According to HSE06, NaSbTe2 (space group R3m, #160) has a formation energy from the elements of -0.49 eV/atom.
At the EAM (force field) level, Pt5Pd3 (space group R-3m, #166) shows a Voigt–Reuss–Hill shear modulus of 65.14 GPa, a polycrystalline Young's modulus (Hill) of 181.3 GPa, an elastic modulus C11 of 382.4 GPa, an elastic modulus C12 of 237.9 GPa, an elastic modulus C13 of 221.9 GPa and an elastic modulus C33 of 377.7 GPa.
According to HSE06, Ag2CuIn2 (space group I4mm) has an average volume per atom of 19.2 Å^3/atom.
At the HSE06 level, AgTlMnTe2 (space group F222) (at 0.5 GPa) shows an a-axis length of 6.238 Å, a b-axis lattice constant of 6.234 Å, a c lattice constant of 15.04 Å, a density of 7.068 g/cm^3, an avg. NN distance rNN of 2.998 Å and a minimum distance from Te to its nearest neighbors of 2.822 Å.